DFT results

ordered WS0.5Se1.5 (space group P-1), neutral selenium on the sulfur site, 24-atom supercell, referenced to the pure elements
functional: PET-OMat-S+D3(BJ) (machine-learned potential)
formation enthalpy: 0.61 eV

rhombohedral CrCl3 (space group R-3), neutral Cr vacancy, 32-atom cell, Cl-rich
functional: LDA
remark: doubtful: it includes the strain energy of another functional's geometry
formation enthalpy: -0.35 eV